amorphous SiO₂ surface with 4.1 OH nm⁻², etch step (*O)2SiF2 + H2O(g) → (*O)SiF2(OH) + *OH (H2O breaking the Si-O back bond; once the site has reacted with 1 HF), at a site where one Si atom starts bonded to F at 1.57, F at 1.57, O at 1.61, O at 1.61 Å, 1.45 nm² cell by ωB97M-V//r²SCAN+rVV10 with a CCSD(T) cluster correction (remark: r2SCAN+rVV10 missed its lab check on barriers; a higher saddle may lie on the way; one patch of a glass that a learned potential made; one site of one small amorphous model; the surface is metastable, as it has a lower form) → activation barrier relative to the adsorbed state 1.76 eV, ETS − E_separated reactants 1.04 eV, Ea,rev 1.36 eV
hydroxylated monoclinic HfO2(-111), with 2.3 terminal OH and 2.3 bridging OH per nm², reaction OH* + CF3COOH → O2CCF3* + H2O (surface group's replacement), 1.31 nm² cell by ωB97M-V//r²SCAN+rVV10 (remark: not checked against measurements; a barrierless path may exist; a higher saddle may lie on the way; the saddle covers only a later part of the step; the saddle may be that of another motion) → activation barrier relative to the start of the reaction pathway -0.01 eV, ETS − E(separated reactants) -1.90 eV, reverse activation barrier measured from the adsorbed final state 0.31 eV, overall energy barrier including desorption (largest rise from any state to a later one) 1.21 eV
Si(100)-(2×1):H with one H on each dimer atom, etch step (*Si)2(*SiH)SiF + HF(g) → (*Si)(*SiH)SiF2 + *SiH (HF breaking the Si-Si back bond), 1.18 nm² cell by HSE06-D3(BJ)//r²SCAN+rVV10 (remark: r2SCAN+rVV10 missed its lab check on barriers) → activation barrier relative to the adsorbed state 1.72 eV, ETS − E_separated reactants 1.39 eV, Ea,rev 2.04 eV
β-Si₃N₄(0001) with 6.0 Si-H/nm² and 6.0 NH/nm², reaction aniline → NHPh* + H* (by N-H scission, opening one of the surface's Si-N bonds), 1.50 nm² cell by rev-vdW-DF2//r²SCAN+rVV10 (remark: r2SCAN+rVV10 missed its lab check on barriers) → activation energy from the adsorbed state 1.90 eV, energy of the transition state with respect to the separated reactants 1.30 eV